crystal	functional	distance to the nearest Au atom (at the easiest hop's saddle) [Å]	height above the clean surface's outermost atom (at the easiest hop's saddle) [Å]	Bader charge (at the easiest hop's saddle) [e]	magnitude of its Hirshfeld spin moment (at the easiest hop's saddle) [μB]
individual Au adatom on the (111) face of gold	r²SCAN+rVV10	2.63	1.98	-0.08	0.00